DFT results

## LaRh(010) on Ba2NF(10-14)
r2SCAN+rVV10 with HSE06 band edges results
remark: this method failed a lab check: a barrier's change between two metals on one substrate
Ec − EF at the interface: 0.11 eV
EF − Ev at the interface: 1.73 eV

## P21/c Ba3As14(011) on P63mc CdSe(10-10)
r2SCAN+rVV10 results
work of separation (WoS): 0.32 J/m2
minimum interfacial distance: 2.59 angstrom
interfacial dipole shift: -0.31 eV

## CrB(111) deposited on PtAl(100)
r2SCAN+rVV10 results
work of separation (WoS): 2.97 J/m2
minimum interfacial distance: 2.06 angstrom
Φ(film) − Φ(substrate): 0.58 eV

## Ti2AlC(0001) deposited on Bi2Se3(0001)
r2SCAN+rVV10 results
minimum interfacial distance: 2.50 angstrom
interfacial dipole shift: -0.28 eV

## Rh2Ge on GaN(10-10)
r2SCAN with HSE06 band edges results
remark: this method failed its lab check
Ec − EF at the interface: 1.43 eV
EF − Ev at the interface: 1.72 eV

## Zr2Ni on ZnS(110)
r2SCAN with HSE06 band edges results
remark: this method failed its lab check
Ec − EF at the interface: 0.97 eV
EF − Ev at the interface: 2.38 eV

## LaB6 on c-BN(110)
r2SCAN with HSE06 band edges results
remark: this method failed its lab check
Ec − EF at the interface: 1.98 eV
EF − Ev at the interface: 3.80 eV

## Tb on AlGaN2(0001)
r2SCAN results
specific interface energy γi: -2.03 J/m2

## MgSiN2(100) on PbZrO3(100)
r2SCAN+rVV10 with HSE06 band edges results
valence band offset ΔEv (positive if lower in the substrate): -0.41 eV
conduction band offset ΔEc (positive if lower in the substrate): 1.64 eV

## NaTaO3/K0.5Na0.5TaO3 on NaTaO3(001)
a dielectric-dependent hybrid + SOC results
valence band offset ΔEv (positive if lower in the second layer): -0.160 eV
computed band gap of the first layer: 4.481 eV
computed band gap of the second layer: 4.052 eV

## AlInAs2(001) [zincblende (100)] on ZnSnP2(100), lattice match 3
HSE06 results
remark: not checked against measurements
valence band offset ΔEv (positive if lower in the substrate): 0.17 eV
conduction band offset ΔEc (positive if lower in the substrate): -0.14 eV

## NbAs(101) deposited on hexagonal MoTe2(0001)
r2SCAN+rVV10 results
minimum interfacial distance: 3.03 angstrom
interfacial dipole shift: 0.25 eV

## Ba on ZnTe(001)
r2SCAN results
specific interface energy γi: -4.39 J/m2

## NdSe(100) deposited on Ag2BaS2(10-11)
r2SCAN+rVV10 results
minimum interfacial distance: 2.77 angstrom
interfacial dipole shift: -0.07 eV

## hexagonal C(0001) deposited on In4Sn3O12(001)
r2SCAN+rVV10 results
minimum interfacial distance: 2.83 angstrom
interfacial dipole shift: -1.11 eV

## fcc Co(100) deposited on ZnAs2(100)
r2SCAN+rVV10 results
minimum interfacial distance: 2.30 angstrom
interfacial dipole shift: -0.12 eV

## Au(111) in contact with NaF(110)
r2SCAN+rVV10 results
interfacial separation: 2.67 angstrom

## Pd3Sn on AlAs(110)
r2SCAN results
specific interface energy γi: 0.56 J/m2

## Pd(001) in contact with Ta3N5(011)
r2SCAN+rVV10 results
interfacial separation: 1.02 angstrom

## junction between LaSc0.5Al0.5O3 and NaNbO3, (001) orientation, at the in-plane lattice constant of NaNbO3
a dielectric-dependent hybrid + SOC results
valence band offset ΔEv (positive if lower in the second layer): -0.003 eV
computed band gap of the first layer: 6.532 eV
computed band gap of the second layer: 3.531 eV

## junction between In0.25Al0.75As0.375Sb0.625 and InAs, (001) orientation, at the in-plane lattice constant of InAs
HSE06 + SOC results
conduction band offset ΔEc (positive if lower in the first layer): -1.275 eV
valence band offset ΔEv (positive if lower in the second layer): 0.139 eV
computed band gap of the first layer: 1.436 eV
computed band gap of the second layer: 0.300 eV

## TmMg(110) deposited on MoP(10-11)
r2SCAN+rVV10 results
work of separation (WoS): 3.48 J/m2
minimum interfacial distance: 2.53 angstrom
Φ(film) − Φ(substrate): -0.54 eV

## C substituting for Si at the Er3Si5(11-21)/Si(001) interface, 1.69×10¹⁴ per cm²
r2SCAN results
remark: another sort of site lies lower; a nearly equal site gives another shift; an idealized interface; this method failed its lab check
dopant segregation energy (interface minus Si bulk): -0.53 eV
segregation energy from bulk Er3Si5: -0.79 eV
partition energy ΔE_part (Er3Si5 − Si): 0.26 eV
change in electron barrier height upon doping: -0.09 eV

## ZnGeP2(110) on ZnSiAs2(110)
r2SCAN+rVV10 results
remark: not checked against measurements
valence band offset ΔEv (positive if lower in the substrate): -0.18 eV
conduction band offset ΔEc (positive if lower in the substrate): -0.10 eV